First-principles data

## K4ZnAsP (R3m)
r²SCAN results
K4ZnAs2–K4ZnP2 mixing energy (R-3m endmembers as reference): 0.792 meV per atom